AcO (P-3m1), (01-12) surface by r²SCAN+rVV10 -> γ_surf 0.72 J/m^2
Al1 La4 N3 (I4mm, tetragonal) by a learned potential, on a structure that the potential relaxed and DFT didn't -> MLIP-relaxed volume (no DFT relaxation) 20.48 Å^3/atom, MLIP formation energy (MLIP-relaxed structure, no DFT relaxation) -1.183 eV atom⁻¹, ML-potential decomposition energy (negative if stable, structure relaxed by the potential and not by DFT) 22 meV/atom
Be3 Cd1 Te4 (P4̄3m, cubic) by r²SCAN+rVV10 -> atomic volume 25.3 Å^3/atom
In2 S1 Te2 (141) (Imm2, orthorhombic) by r²SCAN+rVV10 -> γ_surf 0.47 J/m^2